First-principles data

* CHNH2 adsorbed on θ-CuAl2(101) (Al/Cu-terminated): RPBE//rev-vdW-DF2 (remark: the same calculation in rev-vdW-DF2 missed its lab check) ΔE_form with CH4, NH3 and H2 gases as the energy reference 2.05 eV
* O atom on the mixed Al/Co-terminated CoAl(110) surface bearing 6.6 AlCl/nm², 0.91 nm² cell: rev-vdW-DF2 (remark: this method missed its lab check on clean surfaces) energy of formation from H2O(g) and H2(g) -0.65 eV, ΔE_ads relative to the clean surface (positive = weaker adsorption) 0.12 eV
* RhO(chd) adsorbed on Rh(100), chd: 1,3-cyclohexadiene: rev-vdW-DF2 (remark: this method missed its lab check) formation energy referenced to solid Rh and gas-phase CH4, H2O and H2 5.12 eV
* interstitial H near the interface of amorphous Al2O3 on amorphous SiO2, 3.0 Å into the amorphous Al2O3 from interface 1, bonded to 1 O at charge +1, bonded to 2 Al at charge -1, Fermi level at the VBM of amorphous Al2O3, against H2 molecules: HSE06 hybrid DFT (remark: one site in one model; its depth differs with its charge; not checked against measurements) E_f (q = +1) -3.12 eV
* CH3CHCH on the (100) surface of iridium: r²SCAN+rVV10//rev-vdW-DF2 (remark: the same calculation in rev-vdW-DF2 missed its lab check; some starts fell apart, so it may be short-lived) energy of formation from CH4(g) and H2(g) 1.53 eV
* vacant O site near the boundary between non-crystalline La2O3 and non-crystalline SiO2, 3.1 Å into the amorphous La2O3 from interface 1, at a site bonded to 4 La, Fermi level at the VBM of amorphous La2O3, against O2 molecules: HISS (remark: one site in one model; a lower structure may be missing; not checked against measurements) E_f (q = +2) -2.84 eV
* CCCHCC adsorbed on the Al/Ru-terminated RuAl(110) surface: r²SCAN+rVV10//rev-vdW-DF2 (remark: the same calculation in rev-vdW-DF2 missed its lab check; the slab's lower magnetic state isn't used) energy of formation from CH4(g) and H2(g) 7.26 eV
* Zr(CH3)2 adsorbate on D0₂₃-type ZrAl3(110), Al termination: r²SCAN+rVV10//rev-vdW-DF2 (remark: the same calculation in rev-vdW-DF2 missed its lab check) formation energy relative to Zr(s), CH4(g) and H2(g) 0.04 eV
* CH3CH(CH2)NCHCNC(CH3)CH3 adsorbed on Co/Si-terminated CoSi2(110): optB88-vdW//rev-vdW-DF2 (remark: the same calculation in rev-vdW-DF2 missed its lab check) ΔE_form with CH4, NH3 and H2 gases as the energy reference 6.65 eV
* oxygen adatom on the (100) face of HfN with both hafnium and nitrogen in the terminating layer: optB88-vdW//rev-vdW-DF2 (remark: the same calculation in rev-vdW-DF2 missed its lab check) energy of formation from H2O(g) and H2(g) -1.42 eV
* near-interfacial O_i defect in an a-HfO2/a-In3GaZn2O8 stack, 0.5 Å into the amorphous In3GaZn2O8 from interface 2, bonded to 1 Hf + 1 O + 2 Zn at charge 0, bonded to 2 Hf + 1 Zn at charge -2, Fermi level at the VBM of amorphous In3GaZn2O8, against O2 molecules: HSE06 hybrid DFT (remark: one site in one model; not checked against measurements) E_f (q = 0) 0.87 eV
* interstitial O in amorphous In-Ga-Zn oxide (In:Ga:Zn = 1:2:1), at a site where it rests at charge 0 as a peroxide ion, with O bonded to Ga at 1.93 Å, Zn at 1.99 Å, and O bonded to Ga at 1.84 Å, Fermi level at the conduction band minimum, against ½O2: HSE06 hybrid DFT (remark: a learned potential made the glass; not checked against measurements, and a related check on crystals missed; one site in one model) E_f (q = 0) 0.83 eV, E_f (q = -2) -1.51 eV